DFT results

PBE+D3(BJ) gives HfGe2SiO8 (Pmm2) a cell volume per atom of 10.9 Å3/atom.
PET-OMat-S (machine-learned potential) predicts that AlIn6As5Sb2 (No. 8) (-1% uniaxial strain parallel to [010]) has a cell volume per atom of 30.4 Å3/atom.
GGA-PBEsol predicts that TaSbS5 (I4mm) has a formation energy per atom of -0.16 eV per atom.
optB88-vdW gives ordered W0.5Mo0.5Se2 (No. 12) (-4.5% axial strain along [010] at fixed cross-section) (remark: doubtful) an effective mass of electrons of 0.45 m₀.
GGA-PBE predicts that Nb5Ti (No. 10) (fixed ZrNb5 cell) has an average nearest-neighbor distance of 2.863 Å and a mean bond length between the Ti site and its 14 nearest neighbours of 3.089 Å.
PET-MAD-S 1.6 (machine-learned potential) gives Ga2B3N3P2 (No. 8) (at 15 GPa) a cell volume per atom of 9.6 Å3/atom.
GGA-PBE predicts that ScLuY2O6 (No. 156) (P3m1 ordering, 30% unlike pairs) has a ρ_calc of 6.367 g/cm³, an average nearest-neighbor distance of 2.216 Å, a lattice constant a of 3.584 Å and a cell length c of 23.14 Å.
Experiment gives unstrained ZrBaO3 (Pm-3m) an electronic permittivity of 4. GGA-PBE predicts that cubic perovskite ZrBaO3 (biaxially strained by +2% in the (111) plane) has a lowest optical-branch frequency at the BZ center (negative for an imaginary mode) of 62.57 cm^-1, a mean high-frequency relative permittivity of 4.884, an orientationally averaged refractive index in the long-wavelength limit of 2.210 and a birefringence (n_e − n_o) of -0.024.